Computed values

Task: estimate the r2SCAN result for AlGaLaZn₂ in Imm2, #44 (biaxially strained by +1% in the (001) plane).
Answer: calculated bandgap energy 0.00 eV

Q: What does HSE06 give for HfTe₄W in Cm, #8?
A: The calculated bandgap energy is 0.00 eV.

Q: What does LDA give for BaCr₂O₅ in Pmmn, #59 (+4.5% axial strain along [001] at fixed cross-section) (remark: doubtful: the gap is so narrow that the bands may be crossed or inverted)?
A: The calculated bandgap energy is 0.10 eV.

Task: estimate the PBEsol result for ScIrAl in P-62m.
Answer: calculated bandgap energy 0.00 eV

Q: What does TASK give for AsSe₄Tl₃Zn in P1, #1 (same cell size and shape as ZnIn₃AsSe₄)?
A: The calculated bandgap energy is 0.81 eV.

Q: What does AM05 give for BCaF₅ in Pmn2₁, #31?
A: The calculated bandgap energy is 7.66 eV.

Task: estimate the HSE06 result for BaCd₂Cs₂Se₄ in C2/m, #12.
Answer: calculated bandgap energy 2.39 eV

Task: estimate the r²SCAN+SOC result for CuSbSn in I4mm, #107.
Answer: calculated bandgap energy 0.00 eV

Task: estimate the HSE06 result for Al₇P₆Sb in Cm, #8 (uniaxial strain ∥ [010]: +1.5%).
Answer: calculated bandgap energy 1.32 eV

Task: estimate the rSCAN result for RuSi₂ in Pnnm, #58 (same cell size and shape as CoSi₂).
Answer: calculated bandgap energy 0.00 eV

Task: estimate the B1WC result for SrCa2Te3 in C2/m (Immm order).
Answer: calculated bandgap energy 2.42 eV

Q: What does SG4 give for CoNi₂PtSi₄ in Fmm2, #42 (I4mm site ordering, fraction of unlike pairs = 100%)?
A: The calculated bandgap energy is 0.00 eV.